Computed values

r2SCAN meta-GGA gives Ca3Co2TiO8 (calcium cobalt titanium oxide) in P21 a largest on-site spin moment of 3.010 μ_B.
r2SCAN meta-GGA gives ordered GdGa0.5Al0.5O3 in R3 a largest on-site spin moment of 6.757 μ_B.